{"formula": "N_O in a-InGaZnO4 (cooling rate 3 K/ps)", "case": "O site with bonds of 1.96 Å to Zn, 2.02 Å to Ga, and 2.19 and 2.26 Å to In before substitution", "xc": "DD-PBE0", "remark": "a learned potential made the glass; not checked against measurements, and a related check on crystals missed; a single hole may be bound too weakly; one site in one model", "effective correlation energy U [eV]": -0.42}